{"formula": "reaction Al(CH3)2(Cp)* → Al(CH3)(Cp)* + CH3* on Al-terminated γ-TiAl(110)", "xc": "optB88-vdW//rev-vdW-DF2", "remark": "the same calculation in rev-vdW-DF2 missed its lab check; the saddle has no imaginary mode on a rigid slab; the top lies below the separated reactants or products", "activation barrier from the adsorbed reactant [eV]": -0.01, "energy of the transition state relative to the gas-phase reactant [eV]": -1.10}
{"formula": "Fe (iron)", "sg": "Im-3m", "case": "(100) face, relaxed 1×1 slab, 15.3 Å thick, cleaved across a 1.39 Å interlayer gap", "xc": "PBEsol", "work function [eV]": 4.04, "lab value": "work function = 4.68 eV (bcc, single crystal, (100) face)"}
{"formula": "MoCl5 on O-precovered Mo(321) (10.8 O/nm²)", "case": "1.11 nm² of surface per periodic cell", "xc": "rev-vdW-DF2", "remark": "this method missed its lab check on clean surfaces; the layer rearranges into a higher form than its reference, and a lower one may exist; an adsorbed state may be short-lived; it may split as it lands", "adsorption energy (negative if bound) [eV]": -3.20, "change in adsorption energy from the clean surface (positive if weaker) [eV]": 3.83}
{"formula": "low-density amorphous InGaZnO4 (5.24 g/cm³)", "case": "H atom (neighbours Ga at 1.69 Å (which has 4 O), Ga at 1.85 Å (4 O); nearest O at 2.60 and 2.79 Å) at an O vacancy holding two H (charge +2; as one H on metal and a hydroxyl; the missing O was bonded to 2 Ga and 1 Zn; nearest metals Ga at 1.9 Å, Ga at 1.9 Å, Zn at 2.6 Å, In at 3.6 Å and Ga at 3.8 Å)", "xc": "HSE06 on r²SCAN geometries", "remark": "such values missed their lab check, which had only other elements; a learned potential made the glass", "quadrupole coupling C_Q of ²H [MHz]": 0.076, "field-gradient asymmetry η": 0.10}
{"formula": "gaseous NiCl2(PH3)", "case": "name: dichloro(phosphine)nickel", "xc": "ωB97M-V without VV10//ωB97X-D3(BJ)", "dipole moment [D]": 4.84}
{"formula": "non-crystalline SiO2 carrying 4.1 OH per nm² of surface", "case": "O atom (in a molecule with no bond to the surface; bonded to C; one of 6 alike) of intact adsorbed dicobalt hexacarbonyl tert-butylacetylene, coverage = 0.69/nm2", "xc": "PBEsol ΔSCF on r²SCAN+rVV10 geometries", "remark": "not checked against measurements; one small patch, and a learned potential made the glass; the surface is metastable, as it has a lower form", "core-level O 1s binding-energy shift (relative to O bonded to C in gaseous CCTBA) [eV]": -0.59}
{"formula": "appearance of Ni⁺ from gas-phase NiCl under electron impact (co-products: Cl + 2 e⁻)", "xc": "CCSD(T)//ωB97X-D3(BJ)", "remark": "not checked against measurements", "thermochemical threshold energy at 0 K [eV]": 11.38}
{"formula": "bare Cu(100)", "case": "ordered monolayer of the alkyne C6H10 (R-C≡CH → RCC* + ½ H2, R = butyl), 4.51 molecules per nm², 2 per cell", "xc": "r²SCAN+rVV10 on rev-vdW-DF2 geometries", "remark": "not checked against measurements", "reaction energy per molecule (from the uncoated surface and the gas, negative if favourable) [eV]": -1.65, "work function of the uncoated surface [eV]": 4.65}